H2O adsorbed on bare Re(0001) (coverage 0.95 per nm², intact) was studied in RPBE, where its shortest O_ads–Re_surf bond distance equals 2.46 Å.